B3LYP-D4/C-PCM with 12 explicit outer waters run on [Pb(C₄H₅O₆)(H₂O)₃]⁺ in aqueous solution, seesaw, singlet, ligand bound by 1 carboxyl O, protonated at alcohol O ×2 and carboxyl O; ligand, in any protonation state: L-tartrate finished: mean bond length from Pb to the ligand's carboxyl O = 2.442 Å, mean bond length from Pb to water = 2.533 Å, number of hydrogen bonds donated to the outer waters = 6, number of hydrogen bonds accepted from the outer waters = 4
B3LYP-D4/C-PCM with 12 explicit outer waters run on [Pb(C₂HO₄)(H₂O)₂]⁺ in aqueous solution, seesaw, singlet, ligand bound by 2 carboxyl O, protonated at carboxyl O; ligand, in any protonation state: oxalate finished: mean bond length from Pb to the ligand's carboxyl O = 2.530 Å, mean bond length from Pb to water = 2.451 Å, number of hydrogen bonds donated to the outer waters = 5, number of hydrogen bonds accepted from the outer waters = 5